{"formula": "amorphous HfO2 with 6.7 OH/nm²", "case": "reaction [C4H10N]* + HfCl4 → Cl* + [C4H10N]HfCl3 at a full inhibitor layer of butylamine (bound by BuNH2 + OH* → C4H10N* + H2O; 4.2 per nm²), less one molecule per cell,, in-plane cell area 1.19 nm², pressure of the gas 10 Pa", "xc": "transition-state theory on HSE06-D3(BJ)//r2SCAN+rVV10", "remark": "not checked against measurements; from a constrained structure, not a true saddle; one patch of a glass that a learned potential made; the constraint may raise the top; the products lie above the transition state; with estimated vibrations", "log k (base 10, k in s⁻¹) for the surface reaction from the adsorbed state at 250 °C": 1.4}
{"formula": "W (110), bare", "case": "reaction Ru(tmm)(CO)3 → Ru(tmm)(CO)3* (between the inhibitors; Ru(tmm)(CO)3 = tricarbonyl(trimethylenemethane)ruthenium) at a full inhibitor layer of (dimethylamino)trimethylsilane (bound by SiMe3(NMe2) → SiC5H14N* + ½ H2; 2.0 per nm²), in-plane cell area 1.48 nm², pressure of the gas 10 Pa", "xc": "transition-state theory on optB88-vdW//r2SCAN+rVV10", "remark": "not checked against measurements; from a constrained structure, not a true saddle; the top may be a constrained point on the way into the layer; with estimated vibrations", "log k (base 10, k in s⁻¹) for the surface reaction from the adsorbed state at 250 °C": -5.0}
{"formula": "amorphous SiO2 with 4.1 OH/nm²", "case": "reaction O-[C3H9Si]* + Ru(acac)2(CO)2 → O-Ru(acac)(CO)2* + [C3H9Si]acac (Ru(acac)2(CO)2 = bis(acetylacetonato)dicarbonylruthenium) at a full inhibitor layer of (dimethylamino)trimethylsilane (bound by SiMe3(NMe2) + H* → SiC3H9* + C2H7N; 2.8 per nm²), less one molecule per cell,, in-plane cell area 1.45 nm², pressure of the gas 10 Pa", "xc": "transition-state theory on rev-vdW-DF2//r2SCAN+rVV10", "remark": "not checked against measurements; a higher saddle may lie on the way; crowded by its periodic images; one patch of a glass that a learned potential made; the slab has a lower form; with estimated vibrations", "log k (base 10, k in s⁻¹) for the surface reaction from the adsorbed state at 250 °C": -19.1}
{"formula": "Cu (111), bare", "case": "reaction Ru(EtCp)2 → Ru(EtCp)* + EtCp* (Ru(EtCp)2 = bis(ethylcyclopentadienyl)ruthenium) at a full inhibitor layer of pyridine (bound by pyridine → C5H4N* + ½ H2; 4.7 per nm²), in-plane cell area 1.48 nm², pressure of the gas 10 Pa", "xc": "transition-state theory on optB88-vdW//r2SCAN+rVV10", "remark": "not checked against measurements; a surface atom is drawn up, over an unknown barrier; from a constrained structure, not a true saddle; with estimated vibrations", "log k (base 10, k in s⁻¹) for the surface reaction from the adsorbed state at 250 °C": -23.0}
{"formula": "a-Si3N4 surface bearing 4.3 NH2 groups and 4.3 NH groups per nm²", "case": "reaction Ru(chd)(CO)3 → RuC9H8O3(NH2)* (in which the surface's Si-N bond parts, with what it took from the surface in brackets; Ru(chd)(CO)3 = tricarbonyl(1,3-cyclohexadiene)ruthenium) at a full inhibitor layer of acetylacetone (enol) (bound by Hacac + NH2* → C5H7O2* + NH3; 3.4 per nm²), in-plane cell area 1.16 nm², pressure of the gas 10 Pa", "xc": "transition-state theory on optB88-vdW//r2SCAN+rVV10", "remark": "not checked against measurements; from a constrained structure, not a true saddle; its edge-sharing tetrahedra may be unusually reactive; one patch of a glass that a learned potential made; the slab has a lower form; with estimated vibrations", "log k (base 10, k in s⁻¹) for the surface reaction from the adsorbed state at 250 °C": -32.1}
{"formula": "amorphous Ta2O5 with 4.7 OH/nm²", "case": "reaction Hacac → acac* + H* (by O-H scission; Hacac = acetylacetone (enol)), in-plane cell area 1.27 nm², pressure of the gas 10 Pa", "xc": "transition-state theory on rev-vdW-DF2//r2SCAN+rVV10", "remark": "this method missed its lab check on sticking probabilities; one patch of a glass that a learned potential made; the slab has a lower form; with estimated vibrations", "log k (base 10, k in s⁻¹) for the surface reaction from the adsorbed state at 250 °C": 11.4}
{"formula": "H-terminated Ge(100)-(2×1), one H per surface dimer atom", "case": "reaction Ge2H6 → GeH3* + GeH3*, in-plane cell area 1.28 nm², pressure of the gas 10 Pa", "xc": "transition-state theory on HSE06-D3(BJ)//r2SCAN+rVV10", "remark": "r2SCAN+rVV10 missed its lab check on sticking probabilities; with estimated vibrations", "log k (base 10, k in s⁻¹) for the surface reaction from the adsorbed state at 250 °C": -12.8}
{"formula": "Cu2O(100) with 5.6 bridging OH per nm² (a model of copper's native oxide)", "case": "reaction Hf(NMe2)4 → Hf(NMe2)3* + NMe2* (Hf(NMe2)4 = tetrakis(dimethylamido)hafnium) at a full inhibitor layer of aniline (bound by aniline + OH* → C6H6N* + H2O; 4.2 per nm²), 1.43 nm² cell, gas at 10 Pa", "xc": "transition-state theory on rev-vdW-DF2//r2SCAN+rVV10", "remark": "not checked against measurements; from a constrained structure, not a true saddle; with estimated vibrations", "log k (base 10, k in s⁻¹) for the surface reaction from the adsorbed state at 250 °C": -43.6}
{"formula": "amorphous Al2O3 with 7.2 OH/nm²", "case": "reaction Mo(C6H6)2 → Mo(C6H6)* + C6H6 at a full inhibitor layer of aniline (bound by aniline + OH* → C6H6N* + H2O; 4.5 per nm²), less one molecule per cell,, in-plane cell area 1.11 nm², pressure of the gas 10 Pa", "xc": "transition-state theory on optB88-vdW//r2SCAN+rVV10", "remark": "not checked against measurements; from a constrained structure, not a true saddle; one patch of a glass that a learned potential made; the constraint may raise the top; the slab has a lower form; with estimated vibrations", "log k (base 10, k in s⁻¹) for the surface reaction from the adsorbed state at 250 °C": -34.1}
{"formula": "amorphous WO3 surface bearing 4.1 OH groups per square nanometer, a model of the native oxide on W metal", "case": "reaction Ru(EtCp)2 → Ru(EtCp)* + EtCp* (Ru(EtCp)2 = bis(ethylcyclopentadienyl)ruthenium), in-plane cell area 1.46 nm², pressure of the gas 10 Pa", "xc": "transition-state theory on optB88-vdW//r2SCAN+rVV10", "remark": "r2SCAN+rVV10 missed its lab check on sticking probabilities; a higher saddle may lie on the way; one patch of a glass that a learned potential made; the saddle covers only part of the step; with estimated vibrations", "log k (base 10, k in s⁻¹) for the surface reaction from the adsorbed state at 250 °C": -11.8}
{"formula": "bare Ru(0001)", "case": "reaction Ru(PhEt)(Et-chd) → Ru(PhEt)* + Et-chd* (Ru(PhEt)(Et-chd) = (1-ethyl-1,4-cyclohexadiene)(ethylbenzene)ruthenium) at a full inhibitor layer of butanal (bound by butanal → C4H7O* + ½ H2; 3.8 per nm²), 1.57 nm² cell, gas at 10 Pa", "xc": "transition-state theory on rev-vdW-DF2//r2SCAN+rVV10", "remark": "not checked against measurements; a surface atom is drawn up, over an unknown barrier; from a constrained structure, not a true saddle; its electronic state is in doubt; the inhibitors move aside, over an unknown barrier; with estimated vibrations", "log k (base 10, k in s⁻¹) for the surface reaction from the adsorbed state at 250 °C": -37.7}
{"formula": "Mo (110), bare", "case": "reaction Ru(EtCp)2 → Ru(EtCp)* + EtCp* (Ru(EtCp)2 = bis(ethylcyclopentadienyl)ruthenium) at a full inhibitor layer of butanal (bound by butanal → C4H7O* + ½ H2; 5.9 per nm²), less one molecule per cell,, in-plane cell area 1.54 nm², pressure of the gas 10 Pa", "xc": "transition-state theory on rev-vdW-DF2//r2SCAN+rVV10", "remark": "not checked against measurements; from a constrained structure, not a true saddle; the inhibitors move aside, over an unknown barrier; with estimated vibrations", "log k (base 10, k in s⁻¹) for the surface reaction from the adsorbed state at 250 °C": -53.6}
{"formula": "pristine TiN(100)", "case": "reaction Mo(MeCp)(CO)2(NO) → Mo(MeCp)(CO)2(NO)* (between the inhibitors; Mo(MeCp)(CO)2(NO) = dicarbonyl(methylcyclopentadienyl)(nitrosyl)molybdenum) at a full inhibitor layer of acetylacetone (enol) (bound by Hacac → C5H7O2* + ½ H2; 3.4 per nm²), less one molecule per cell,, in-plane cell area 1.78 nm², pressure of the gas 10 Pa", "xc": "transition-state theory on optB88-vdW//r2SCAN+rVV10", "remark": "not checked against measurements; from a constrained structure, not a true saddle; the top may be a constrained point on the way into the layer; with estimated vibrations", "log k (base 10, k in s⁻¹) for the surface reaction from the adsorbed state at 250 °C": 4.7}
{"formula": "Si0.5Ge0.5(100)-(2×1), with one Cl on each dimer atom", "case": "reaction SiH2Cl2 → SiH2Cl* + Cl* (opening one of the surface's Si-Ge bonds), 1.22 nm² cell, gas at 10 Pa", "xc": "transition-state theory on optB88-vdW//r2SCAN+rVV10", "remark": "r2SCAN+rVV10 missed its lab check on sticking probabilities; a lower path may exist; one random arrangement of the alloy; with estimated vibrations", "log k (base 10, k in s⁻¹) for the surface reaction from the adsorbed state at 250 °C": -10.0}
{"formula": "amorphous InGaZnO4 with 6.9 OH per nm²", "case": "reaction Hf(NMe2)4 → Hf(NMe2)3* + NMe2* (Hf(NMe2)4 = tetrakis(dimethylamido)hafnium), 1.16 nm² cell, gas at 10 Pa", "xc": "transition-state theory on rev-vdW-DF2//r2SCAN+rVV10", "remark": "this method missed its lab check on sticking probabilities; a lower, reacted state exists; crowded by its periodic images; one patch of a glass that a learned potential made; the saddle may be that of another motion; the slab has a lower form; with estimated vibrations", "log k (base 10, k in s⁻¹) for the surface reaction from the adsorbed state at 250 °C": 3.9}
{"formula": "monoclinic ZrO2(-111), hydroxylated (4.5 bridging OH per nm²)", "case": "reaction [C5H7O2]* + Hf(NMe2)4 → NMe2* + [C5H7O2]Hf(NMe2)3* (Hf(NMe2)4 = tetrakis(dimethylamido)hafnium) at a full inhibitor layer of acetylacetone (enol) (bound by Hacac + OH* → C5H7O2* + H2O; 3.0 per nm²), in-plane cell area 1.33 nm², pressure of the gas 10 Pa", "xc": "transition-state theory on ωB97M-V//r2SCAN+rVV10", "remark": "not checked against measurements; from a constrained structure, not a true saddle; with estimated vibrations", "log k (base 10, k in s⁻¹) for the surface reaction from the adsorbed state at 250 °C": -30.2}
{"formula": "Si(100)-(2×1), with one H on each dimer atom", "case": "reaction Si-H* + TiI4 → Si-TiI3* + HI, 1.18 nm² cell, gas at 10 Pa", "xc": "transition-state theory on optB88-vdW//r2SCAN+rVV10", "remark": "r2SCAN+rVV10 missed its lab check on sticking probabilities; with estimated vibrations", "log k (base 10, k in s⁻¹) for the surface reaction from the adsorbed state at 250 °C": -3.7}
{"formula": "native oxide of molybdenum, modeled as amorphous MoO3 with 4.1 OH per nm²", "case": "reaction O-H* + HfCp2Cl2 → O-Hf(C5H5)Cl2* + CpH (HfCp2Cl2 = dichlorobis(cyclopentadienyl)hafnium), in-plane cell area 1.46 nm², pressure of the gas 10 Pa", "xc": "transition-state theory on HSE06-D3(BJ)//r2SCAN+rVV10", "remark": "r2SCAN+rVV10 missed its lab check on sticking probabilities; an upper limit; from a constrained structure, not a true saddle; one patch of a glass that a learned potential made; with estimated vibrations", "log k (base 10, k in s⁻¹) for the surface reaction from the adsorbed state at 250 °C": 1.2}
{"formula": "AlN(0001), with NH2 on three in four of the top Al atoms and NH3 on the rest", "case": "reaction N-H* + Ru(EtCp)(dmpd) → N-Ru(dmpd)* + EtCpH (Ru(EtCp)(dmpd) = (2,4-dimethylpentadienyl)(ethylcyclopentadienyl)ruthenium), 1.00 nm² cell, gas at 10 Pa", "xc": "transition-state theory on optB88-vdW//r2SCAN+rVV10", "remark": "r2SCAN+rVV10 missed its lab check on sticking probabilities; crowded by its periodic images; the polar slab has an unscreened field; with estimated vibrations", "log k (base 10, k in s⁻¹) for the surface reaction from the adsorbed state at 250 °C": -17.5}